Compound  Symmetry  Functional  Result  observed
cubic Cu4 Hf1 Te4  P-43m, No. 215  DFT-HSE06  computed band gap E<sub>g</sub> 2.14 eV  -
monoclinic Cd2 O3 Rb2 (111) surface  C2/m, No. 12  r2SCAN+rVV10  specific surface energy 0.48 J m⁻²  -
Cu/Rh/Ru(0001) surface (T = 0 °C)  -  RPBE energies in a Boltzmann average over cells with 0 to 3 CO  Θ_CO 0.24 ML  -
tetragonal B2 Ba1 H1 Ir2  I4mm, No. 107  DFT-r2SCAN  magnetic moment per atom 0.00 μ_B/atom  -
rock-salt ZnO  -  DFT-r2SCAN  ρ 6.94 g/cc; decomposition energy (negative if stable) 102 meV per atom; energy of cohesion 3.66 eV/atom  density = 6.91 g/cm³ (rock salt); ZnO (P63mc): cohesive energy = 3.78 eV per atom (heats of formation)
rock-salt PbTe  Fm-3m  DFT-HSE06  computed band gap E<sub>g</sub> 1.15 eV  band gap = 0.32 eV (rock salt, 300 K)
RhH  Fm-3m  DFT-r2SCAN  magnetic moment per atom 0.36 μ_B/atom  -
rhombohedral Al1 Ga15 Li16 O32  R-3m, No. 166  DFT-r2SCAN  ρ 5.04 g/cc; decomposition energy (negative if stable) 35 meV per atom; energy of cohesion 4.74 eV/atom  -